Calculated properties

Task: estimate the DFT-HSE06 result for Li2Sr8B20O36(B2O5)(OH)2 (P-1).
Answer: theoretical least direct gap 6.11 eV and theoretical band gap with spin-orbit coupling 6.10 eV

Task: estimate the GW (G0W0@HSE06) result for α-lead dioxide (Pbcn).
Answer: theoretical least direct gap 0.37 eV, quasiparticle weight at valence top 0.67 and quasiparticle weight at conduction bottom 0.71

Q: What does DFT-HSE06 give for Ca2CoNbO6 (P2_1/c)?
A: The theoretical least direct gap is 3.61 eV and the theoretical band gap with spin-orbit coupling is 3.55 eV.

Task: estimate the GW (G0W0@r2SCAN) result for hafnia (Pbca).
Answer: theoretical least direct gap 6.15 eV, quasiparticle weight at valence top 0.78, quasiparticle weight at conduction bottom 0.83, theoretical band gap with spin-orbit coupling 6.14 eV and theoretical least direct gap with spin-orbit coupling 6.14 eV
In experiments on HfO2 (phase not stated), the smallest direct gap is 5.9 eV and the band gap is 5.8 eV (approximate value).

Task: estimate the DFT-HSE06 result for CoRhTeO6 (P-31c).
Answer: theoretical least direct gap 0.68 eV

Task: estimate the DFT-HSE06 result for CsCdVBr6 (C2).
Answer: theoretical least direct gap 2.79 eV

Q: What does DFT-HSE06 give for NaTi2O2(AsO4) (C2/c)?
A: The theoretical least direct gap is 4.40 eV and the theoretical band gap with spin-orbit coupling is 4.26 eV.

Task: estimate the DFT-HSE06 result for K2Tl3InCl6 (C2/m).
Answer: theoretical least direct gap 3.06 eV, theoretical band gap with spin-orbit coupling 2.93 eV and theoretical least direct gap with spin-orbit coupling 2.93 eV